Computed values

DFT (PBEsol) run on BaSrPd4Sn4 (space group P-1) finished: density = 7.827 g/cm³, mean distance to the nearest neighbour = 2.775 Å, lattice constant a = 6.217 Å, lattice constant b = 6.354 Å, lattice constant c = 6.576 Å, mean distance from Ba to its 18 nearest neighbours = 3.647 Å
r2SCAN meta-GGA run on InPdTiLi (space group #216) finished: density = 7.215 g/cm³, mean distance to the nearest neighbour = 2.743 Å, lattice constant a = 6.334 Å, mean distance from the In site to its 8 nearest neighbours = 2.743 Å
r2SCAN meta-GGA run on K2S (space group #62) finished: density = 1.996 g/cm³, mean distance to the nearest neighbour = 3.144 Å, lattice constant a = 7.941 Å, lattice constant b = 4.866 Å, lattice constant c = 9.498 Å, mean distance from the S site to its 7 nearest neighbours = 3.194 Å [lab value: K2S (Fm-3m): density = 1805 kg/m³ (287 K)]
r2SCAN meta-GGA run on ZrNbIn (space group I4mm) finished: density = 7.940 g/cm³, mean distance to the nearest neighbour = 2.982 Å, lattice constant a = 3.600 Å, lattice constant c = 9.646 Å, mean distance from the Zr site to its 14 nearest neighbours = 3.214 Å
r2SCAN meta-GGA run on Al9PtMoW (space group #149) finished: density = 6.597 g/cm³, mean distance to the nearest neighbour = 2.710 Å, lattice constant a = 4.869 Å, lattice constant c = 8.799 Å, mean distance from the Pt site to its 12 nearest neighbours = 2.748 Å
r2SCAN meta-GGA run on Al3Ni2Ta (space group #123) finished: density = 7.901 g/cm³, mean distance to the nearest neighbour = 2.534 Å, lattice constant a = 2.850 Å, lattice constant c = 9.812 Å, mean distance from the Ta site to its 12 nearest neighbours = 2.857 Å
r2SCAN meta-GGA run on ω-Fe finished: density = 7.545 g/cm³, mean distance to the nearest neighbour = 2.402 Å, lattice constant a = 4.210 Å, lattice constant c = 2.402 Å, mean distance from the Fe site to its first shell of neighbours = 2.613 Å [lab value: Fe (α, Im-3m): density = 7.87 g/cm³]
r2SCAN meta-GGA run on Ga2AuTi (space group #123) finished: density = 10.04 g/cm³, mean distance to the nearest neighbour = 2.797 Å, lattice constant a = 4.068 Å, lattice constant c = 3.839 Å, mean distance from the Ga site to its 12 nearest neighbours = 2.823 Å
r2SCAN meta-GGA run on NiNbGe (space group #189) finished: density = 8.741 g/cm³, mean distance to the nearest neighbour = 2.486 Å, lattice constant a = 6.287 Å, lattice constant c = 3.733 Å, shortest distance from Ni to another atom = 2.410 Å
r2SCAN meta-GGA run on HgCd3Se4 (space group #215) finished: density = 6.106 g/cm³, mean distance to the nearest neighbour = 2.658 Å, lattice constant a = 6.146 Å, mean distance from the Se site to its 4 nearest neighbours = 2.661 Å
r2SCAN meta-GGA run on Zn3BeS3Te (space group #156) finished: density = 4.358 g/cm³, mean distance to the nearest neighbour = 2.293 Å, lattice constant a = 3.853 Å, lattice constant c = 12.71 Å, mean distance from the Be site to its 4 nearest neighbours = 2.255 Å
r2SCAN meta-GGA run on BaSrSSe (space group #160) finished: density = 4.361 g/cm³, mean distance to the nearest neighbour = 3.130 Å, lattice constant a = 4.484 Å, lattice constant c = 22.04 Å, mean distance from the Ba site to its 6 nearest neighbours = 3.233 Å
DFT (PBEsol) run on AlCoRhNi (space group Pmmm) finished: density = 8.617 g/cm³, mean distance to the nearest neighbour = 2.528 Å, mean distance from Co to its 12 nearest neighbours = 2.566 Å, mean distance from Rh to its 12 nearest neighbours = 2.566 Å
r2SCAN meta-GGA run on Be2SnSiP4 (space group I-4) finished: density = 3.286 g/cm³, mean distance to the nearest neighbour = 2.230 Å, lattice constant a = 5.262 Å, lattice constant c = 10.54 Å, mean distance from the Sn site to its 4 nearest neighbours = 2.488 Å
DFT (PBEsol) run on RhGe2 (space group #140) finished: density = 8.885 g/cm³, mean distance to the nearest neighbour = 2.559 Å, lattice constant a = 5.839 Å, lattice constant c = 5.441 Å, mean distance from the Ge site to its 15 nearest neighbours = 2.985 Å
r2SCAN meta-GGA run on RuY2Si2 (space group #127) finished: density = 5.814 g/cm³, mean distance to the nearest neighbour = 2.635 Å, lattice constant a = 6.669 Å, lattice constant c = 4.304 Å, mean distance from the Ru site to its 4 nearest neighbours = 2.614 Å
r2SCAN meta-GGA run on Mo2Zr2CN3 (space group #65) finished: density = 7.846 g/cm³, mean distance to the nearest neighbour = 2.153 Å, lattice constant a = 6.390 Å, lattice constant b = 8.891 Å, lattice constant c = 3.192 Å, mean distance from the Mo site to its 6 nearest neighbours = 2.252 Å
r2SCAN meta-GGA run on Ag2BaSiS4 (space group #23) finished: density = 4.560 g/cm³, mean distance to the nearest neighbour = 2.369 Å, lattice constant a = 6.690 Å, lattice constant b = 6.922 Å, lattice constant c = 8.011 Å, mean distance from the S site to its 3 nearest neighbours = 2.471 Å
r2SCAN meta-GGA run on WCaSr2O6 (space group #12) finished: density = 5.922 g/cm³, mean distance to the nearest neighbour = 2.074 Å, lattice constant a = 9.970 Å, lattice constant b = 5.790 Å, lattice constant c = 5.857 Å, β of the conventional cell = 124.8 °
r2SCAN meta-GGA run on PtAuAl4 (space group P4/mmm) finished: density = 7.829 g/cm³, mean distance to the nearest neighbour = 2.557 Å, mean distance from Au to its 8 nearest neighbours = 2.624 Å, mean distance from Pt to its 8 nearest neighbours = 2.543 Å
DFT (PBEsol) run on Hf4CO (space group P2/m) finished: density = 13.26 g/cm³, mean distance to the nearest neighbour = 2.252 Å, lattice constant a = 5.176 Å, lattice constant b = 3.227 Å, lattice constant c = 5.565 Å, β of the conventional cell = 90.10 °
HSE06 hybrid DFT run on CdSe (space group I4/m) finished: density = 4.601 g/cm³, mean distance to the nearest neighbour = 2.607 Å, lattice constant a = 11.23 Å, lattice constant c = 4.380 Å, mean distance from the Se site to its 4 nearest neighbours = 2.673 Å [lab value: CdSe (P63mc): density = 5.74 g/cm³ (300 K)]
r2SCAN meta-GGA run on HgAu2GeTe4 (space group #121) finished: density = 7.715 g/cm³, mean distance to the nearest neighbour = 2.700 Å, lattice constant a = 6.395 Å, lattice constant c = 12.40 Å, mean distance from the Ge site to its 4 nearest neighbours = 2.656 Å
r2SCAN meta-GGA run on Ti8TaZrHf2 (space group #12) finished: density = 7.529 g/cm³, mean distance to the nearest neighbour = 2.751 Å, lattice constant a = 7.528 Å, lattice constant b = 8.094 Å, lattice constant c = 7.516 Å, β of the conventional cell = 102.9 °